[MACE-MPA-0 (machine-learned potential)] orthorhombic PtCo4Fe3 (space group #65), +2.4% uniaxial strain along [001], other dimensions held: E(ε) − E(0) = 6.964 meV atom⁻¹, uniaxial tensile stress (negative in compression) = 7.473 GPa
[PET-MAD-S 1.6 (machine-learned potential)] monoclinic Mo3W2Nb (space group #12), +1.6% biaxial strain in the (001) plane, other dimensions held: E(ε) − E(0) = 11.16 meV atom⁻¹, avg. in-plane stress (+ = tension) = 6.796 GPa
[r2SCAN] GeSi2O6 (space group C2), +3% uniaxial strain along [100]: E(ε) − E(0) = 2.348 meV atom⁻¹, uniaxial tensile stress (negative in compression) = 1.951 GPa
[PET-OMat-S+D3(BJ) (machine-learned potential)] trigonal selenium (space group #152), +2% biaxial strain in the (0001) plane: E(ε) − E(0) = 1.826 meV atom⁻¹, avg. in-plane stress (+ = tension) = 0.576 GPa
[PET-OMat-S (machine-learned potential)] monoclinic CuLi2TeS3I (space group #8), +1% biaxial strain in the (010) plane: E(ε) − E(0) = 0.816 meV atom⁻¹, avg. in-plane stress (+ = tension) = 0.519 GPa
[MACE-MPA-0 (machine-learned potential)] MgZnO2 (space group C2/m), +2% uniaxial strain along [010]: E(ε) − E(0) = 2.725 meV atom⁻¹, uniaxial tensile stress (negative in compression) = 4.285 GPa
[PBE] hexagonal SnNaP (space group #186), +1% biaxial strain in the (10-10) plane: E(ε) − E(0) = 1.034 meV atom⁻¹, avg. in-plane stress (+ = tension) = 0.620 GPa
[PBE+D3] InGa3As2Sb2 (space group Cmm2), +2% biaxial strain in the (001) plane, other dimensions held: E(ε) − E(0) = 7.927 meV atom⁻¹, avg. in-plane stress (+ = tension) = 2.131 GPa